| compound | space group | functional | remark | B/G ratio | compressional wave velocity [km s⁻¹] | transverse elastic wave velocity vt [km s⁻¹] | Debye sound velocity vD [km s⁻¹] | θ_Debye [K] | lower limit of lattice thermal conductivity [W/m-K] | observed |
|---|---|---|---|---|---|---|---|---|---|---|
| SrNi2GeP | I4mm, #107 | DFT (r2SCAN) | metallic, and in good metals electrons carry most of the heat | 1.47 | 4.56 | 2.73 | 3.02 | 350 | 0.85 | - |
| lanthanum aluminum germanide (LaAl3Ge2) | P6_3/mmc, #194 | DFT (r2SCAN) | metallic, and in good metals electrons carry most of the heat | 2.23 | 4.83 | 2.56 | 2.86 | 314 | 0.75 | - |
| calcium magnesium cobalt oxide (CaMg14CoO16) | P4/mmm, #123 | r2SCAN+U | - | 1.31 | 9.36 | 5.75 | 6.35 | 888 | 2.6 | - |
| palladium indium arsenide (Pd7InAs2) | I4/mmm, #139 | DFT (r2SCAN) | metallic, and in good metals electrons carry most of the heat | 3.70 | 4.52 | 2.02 | 2.28 | 267 | 0.74 | - |
| LaPd6Te2 | I4mm | DFT (r2SCAN) | metallic, and in good metals electrons carry most of the heat | 3.96 | 3.63 | 1.58 | 1.78 | 195 | 0.51 | - |
| potassium copper niobium sulfide (K3Cu3Nb2S8) | C2/c, #15 | r2SCAN+rVV10 | - | 1.86 | 3.33 | 1.87 | 2.08 | 213 | 0.47 | - |
| intermetallic Ti2CuZn6 | Cmmm, #65 | DFT (r2SCAN) | metallic, and in good metals electrons carry most of the heat | 1.97 | 5.05 | 2.78 | 3.10 | 378 | 0.99 | - |
| orthorhombic Cu2GeSe3 | Imm2 | DFT (r2SCAN) | - | 2.35 | 4.35 | 2.27 | 2.54 | 271 | 0.64 | longitudinal speed of sound = 4.02 km/s (298 K, ultrasonic), transverse speed of sound = 2.41 km/s (298 K, ultrasonic), Debye temperature = 170 K |
| Li(O2)4 | R-3m, #166 | DFT (r2SCAN) | metallic, and in good metals electrons carry most of the heat | 1.74 | 4.10 | 2.34 | 2.60 | 337 | 0.93 | - |
| LaLuO3 (lanthanum lutetium oxide) | R-3, #148 | DFT (r2SCAN) | - | 2.64 | 5.05 | 2.53 | 2.84 | 339 | 0.90 | - |
| intermetallic Pd3Pt4Cu | C2/m, #12 | DFT (r2SCAN) | metallic, and in good metals electrons carry most of the heat | 3.55 | 4.35 | 1.97 | 2.22 | 270 | 0.77 | - |
| intermetallic La4RuSn3 | Pmm2, #25 | DFT (r2SCAN) | metallic, and in good metals electrons carry most of the heat | 2.07 | 3.66 | 1.98 | 2.21 | 211 | 0.44 | - |
| Y4BiPTe2 | P2/m, #10 | r2SCAN+rVV10 | metallic, and in good metals electrons carry most of the heat | 1.64 | 4.46 | 2.59 | 2.87 | 281 | 0.58 | - |
| YCu2Te3 | C2/m | r2SCAN+rVV10 | - | 2.81 | 3.03 | 1.49 | 1.67 | 166 | 0.37 | - |
| silver cobalt fluoride (Ag2CoF6) | P2_1/c, #14 | r2SCAN+U | - | 2.78 | 3.13 | 1.54 | 1.73 | 213 | 0.59 | - |
| hafnium zirconium aluminum nitride (Hf2ZrAlN) | Cmcm, #63 | DFT (r2SCAN) | metallic, and in good metals electrons carry most of the heat | 1.50 | 5.57 | 3.31 | 3.66 | 425 | 1.0 | - |
| intermetallic Mn2ZnGa | P4/mmm, #123 | DFT (r2SCAN) | metallic, and in good metals electrons carry most of the heat | 1.58 | 4.83 | 2.83 | 3.14 | 385 | 0.99 | - |
| barium bismuth oxide (Ba4Bi3O10) | I4/mmm, #139 | DFT (r2SCAN) | metallic, and in good metals electrons carry most of the heat | 1.97 | 4.92 | 2.71 | 3.02 | 347 | 0.86 | - |
| manganese phosphide (MnP3) | Pnma, #62 | DFT (r2SCAN) | metallic, and in good metals electrons carry most of the heat | 1.18 | 7.49 | 4.73 | 5.20 | 633 | 1.6 | - |
| intermetallic CaSc4Pd5 | P4/mmm, #123 | DFT (r2SCAN) | metallic, and in good metals electrons carry most of the heat | 2.62 | 4.74 | 2.39 | 2.68 | 300 | 0.75 | - |
| intermetallic YCoSn | Pnma, #62 | DFT (r2SCAN) | - | 1.52 | 4.57 | 2.70 | 3.00 | 323 | 0.73 | - |
| Zn5SeS4 | P3m1, #156 | DFT (r2SCAN) | - | 2.22 | 5.23 | 2.78 | 3.10 | 339 | 0.81 | - |
| magnesium titanium nitride (MgTi3N) | Cmcm, #63 | DFT (r2SCAN) | metallic, and in good metals electrons carry most of the heat | 1.86 | 6.70 | 3.75 | 4.18 | 504 | 1.3 | - |
| langasite-type barium tantalum gallium silicate | - | DFT (r2SCAN) | - | 2.06 | 5.51 | 2.99 | 3.34 | 409 | 1.1 | - |
| AmP | Fm-3m | DFT (r2SCAN) | metallic, and in good metals electrons carry most of the heat | 1.45 | 3.77 | 2.26 | 2.50 | 257 | 0.55 | - |
| iron aluminum germanide (FeAlGe) | P4_2/mmc, #131 | DFT (r2SCAN) | metallic, and in good metals electrons carry most of the heat | 1.43 | 5.95 | 3.58 | 3.96 | 477 | 1.2 | - |
| Mg3TeO6 (magnesium orthotellurate) | R-3, #148 | DFT (r2SCAN) | - | 1.78 | 7.32 | 4.15 | 4.61 | 617 | 1.8 | Debye temperature = 320 K |
| intermetallic RhPt2Al3 | P4/mmm, #123 | DFT (r2SCAN) | metallic, and in good metals electrons carry most of the heat | 4.29 | 4.90 | 2.06 | 2.33 | 288 | 0.86 | - |
| AuInSi2Te6 | C2/c, #15 | r2SCAN+rVV10 | - | 2.10 | 2.50 | 1.35 | 1.51 | 141 | 0.29 | - |
| yttrium gallium antimonide (Y10Ga3Sb3) | P-62m, #189 | DFT (r2SCAN) | metallic, and in good metals electrons carry most of the heat | 1.44 | 4.77 | 2.87 | 3.17 | 314 | 0.65 | - |
| PbGeS3 | P2_1/c, #14 | r2SCAN+rVV10 | - | 1.53 | 3.18 | 1.88 | 2.08 | 212 | 0.45 | - |
| Sr3Sn2 | P43212 | DFT (r2SCAN) | - | 1.75 | 3.46 | 1.97 | 2.19 | 199 | 0.38 | - |